Computed values

1. CoC2O4·2H2O (C2/c): r2SCAN+U+rVV10 magnetic moment per atom 0.00 μB/atom
2. Ti₃NiZn₂ (P4mm, no. 99): DFT-r2SCAN magnetic moment per atom 0.00 μB/atom
3. C₁₆H₂₂Fe₃N₂O₂₀P₄ (P-1, no. 2): r2SCAN+rVV10 magnetic moment per atom 0.06 μB/atom
4. Ti₅TaPt₂ (P-4m2, no. 115): DFT-r2SCAN magnetic moment per atom 0.00 μB/atom